DFT results

formula	symmetry	theory	result	experiment
SnSiS4	I-4	DFT-PBEsol	density 3.103 g/cm³; mean distance to the nearest neighbour 2.183 Å; lattice constant a 5.665 Å; lattice constant c 9.174 Å; mean distance from the Si site to its 4 nearest neighbours 2.135 Å	-
Se3O4	Pmmm	PBE+D3(BJ)	density 4.033 g/cm³; mean distance to the nearest neighbour 1.912 Å; lattice constant a 5.224 Å; lattice constant b 6.063 Å; lattice constant c 7.824 Å; mean distance from the Se site to its first shell of neighbours 1.920 Å	-
Fe2Pt2SnSb	R3m	DFT-PBEsol	density 10.99 g/cm³; mean distance to the nearest neighbour 2.617 Å; lattice constant a 4.296 Å; lattice constant c 21.05 Å; mean distance from the Fe site to its 4 nearest neighbours 2.632 Å	-
cubic SrSnO3	Pm-3m	DFT-PBE	density 6.091 g/cm³; mean distance to the nearest neighbour 2.224 Å; lattice constant a 4.108 Å; mean distance from the Sn site to its 6 nearest neighbours 2.054 Å	SrSnO3 (perovskite, Pnma): density 6.434 g/cm³ (from unit-cell volume)
LiLaAg4Ge4	P4mm	DFT-PBEsol	density 7.154 g/cm³; mean distance to the nearest neighbour 2.678 Å; lattice constant a 4.243 Å; lattice constant c 11.19 Å; mean distance from the Ag site to its first shell of neighbours 2.612 Å	-
ZnSnO2	P4mm	rev-vdW-DF2	density 5.199 g/cm³; mean distance to the nearest neighbour 2.072 Å; lattice constant a 3.882 Å; lattice constant c 4.579 Å; mean distance from the Zn site to its 4 nearest neighbours 2.017 Å	-
Sr2LaTaO6	Pmm2	DFT-PBEsol	density 5.752 g/cm³; mean distance to the nearest neighbour 2.095 Å; lattice constant a 3.987 Å; lattice constant b 7.822 Å; lattice constant c 5.472 Å; mean distance from the La site to its 5 nearest neighbours 2.302 Å	-
GaAl2BAs4	Cm	DFT-PBE	density 4.177 g/cm³; mean distance to the nearest neighbour 2.315 Å; lattice constant a 27.13 Å; lattice constant b 3.796 Å; lattice constant c 6.709 Å; β of the conventional cell 92.70 °	-
Hf2SnGeO8	P2	DFT-r2SCAN	density 7.251 g/cm³; mean distance to the nearest neighbour 1.969 Å; lattice constant a 5.523 Å; lattice constant b 5.535 Å; lattice constant c 5.752 Å; β of the conventional cell 118.3 °	-
rock-salt CaSe	-	DFT-PBE	density 3.739 g/cm³; mean distance to the nearest neighbour 2.979 Å; lattice constant a 5.958 Å; mean distance from the Ca site to its 6 nearest neighbours 2.979 Å	density 3.8 g/cm³ (cubic, 298 K), a = 5.916 Å (NaCl type, 298 K)
Al5P3N2	R3m	DFT-PBE	density 2.587 g/cm³; mean distance to the nearest neighbour 2.101 Å; lattice constant a 3.573 Å; lattice constant c 44.56 Å; mean distance from the N site to its 4 nearest neighbours 2.071 Å	-
BiVS4	P-6m2	PBE+D3(BJ)	density 5.364 g/cm³; mean distance to the nearest neighbour 2.569 Å; lattice constant a 3.418 Å; lattice constant c 11.88 Å; mean distance from the S site to its 3 nearest neighbours 2.569 Å	-